First-principles data

Within RPA@PBEsol, Cu3Au-type VIr₃ (remark: doubtful: it includes the strain energy of another functional's geometry) is found to have a formation energy of -0.51 eV per atom.

Si5C3 in R3m (+2% uniaxial strain along [0001]) was studied in HSE06 (remark: doubtful: the cell isn't fully relaxed), where its volume equals 12.3 Å³ per atom.

Within r2SCAN, ordered Cs₀.₂₅Rb₀.₅Na₀.₂₅F in #44 is found to have a lowest optical phonon at the zone centre (negative if imaginary) of 21.07 cm⁻¹, a mean electronic relative permittivity of 2.072 and a long-wavelength refractive index (mean over directions) of 1.439.

Within PBEsol, RbTe in #55 (remark: doubtful) is found to have a mean electronic relative permittivity of 6.859 and a long-wavelength refractive index (mean over directions) of 2.619.

Within r2SCAN, Ti₂WNbRu₄ in #123 is found to have a volume of 14.9 Å³ per atom.

Within SCAN0, Ba4Li3AgP4 in Imm2 is found to have a computed band gap of 2.26 eV.

InAl₂P₃ in #44 (under 2 GPa pressure) was studied in r2SCAN, where its longest distance from Al to its first shell of neighbours equals 2.366 Å and its change in volume equals -2.263 %.

RbCaSbI₆ in #149 was studied in MACE-MPA-0+D3(BJ) (machine-learned potential), where its volume equals 45.8 Å³ per atom.

Pd₂AgAs in #225 was studied in HISS, where its volume equals 15.7 Å³ per atom.

Within r²SCAN+D4, BeCu₂SiS₄ in #121 ((100) biaxial strain, ε = +2%) is found to have a static dielectric constant of 8.6.

Zr₃IrNi₂Zn₃ in #189 was studied in PBEsol, where its volume equals 15.5 Å³ per atom.

AlGa₂NAs₂ in #44 (uniaxial [100] strain of +0.75%) was studied in HSE06, where its computed band gap equals 0.48 eV.

Within r2SCAN, Cd2SnSiN4 in I-4 is found to have a volume of 13.6 Å³ per atom.

BaPdO3 in P63/mmc was studied in PBEsol, where its lowest optical phonon at the zone centre (negative if imaginary) equals -60.33 cm⁻¹.

Co4Pd3Pt in I4/mmm was studied in PBEsol, where its Poisson's ratio (Hill average) equals 0.293, its longitudinal speed of sound in a polycrystal equals 5.454 km/s, its transverse speed of sound in a polycrystal equals 2.952 km/s and its elastic Debye temperature equals 419.8 K.

Within PBEsol, Sr₄PbSe₅ in #87 is found to have a bulk modulus of 47 GPa.